Mn in place of Cu at a Σ5 symmetric tilt grain boundary in FCC Cu (boundary plane (210), tilt axis [001]), one Mn atom per 0.14 nm² of boundary, pulled along its normal at 0 K with the lateral lattice held, 30-site bicrystal 3.6 Å across at its narrowest with boundaries 12 Å apart, strain counted from the clean bicrystal's length, tension positive
functional: DFT-r2SCAN
normal stress (at 18% strain): 17.9 GPa
normal stress (at 19.5% strain): 18.2 GPa